ceria (CeO2) (Fm-3m, no. 225), Au at the Ce position by HSE06 => nearest-neighbour Au–O distance, charge state +1 2.05 Å, off-centre displacement of the Au atom at charge +1 0.00 Å, nearest-neighbour Au–O distance, charge state -1 1.97 Å, off-centre displacement of the Au atom at charge -1 1.17 Å, nearest-neighbour Au–O distance, charge state -3 2.56 Å, off-centre displacement of the Au atom at charge -3 0.01 Å